Formula & System & Theory & Remark & Result \\
\hline
In-Ga-Zn oxide (amorphous, 10:1:1 metal atomic ratio) & O atom (bonded to 4 In; 2.72 Å from the defect) at an O vacancy (charge 0; the missing O was bonded to 4 In; nearest metals In at 1.9 Å, In at 2.1 Å, In at 2.3 Å, In at 2.3 Å and In at 3.4 Å) & DFT-r2SCAN & not checked against measurements; a learned potential made the glass; with the core hole its sign may differ & initial-state oxygen 1s core-electron binding energy minus its mean value in the film without defects -0.01 eV; ΔE$_{B}$(O 1s, initial state) with respect to the same site in the defect-free cell 0.14 eV \\
H$_{2}$F$_{3}$⁻-induced splitting of SiF$_{3}$-OSi(OH)$_{3}$ (SiO$_{2}$ model cluster) at its Si–O bond under aqueous conditions & 3 further explicit waters, etchant at 1 mol/L, associative path & ωB97M-V/SMD//B3LYP-D4 & this method missed its lab check & activation free energy at 25 °C (largest rise from the reactants or any earlier minimum) 16.7 kJ/mol; per-bond log10 TST rate (rate in s⁻¹) for 1 M etchant at T = 25 °C 9.9 \\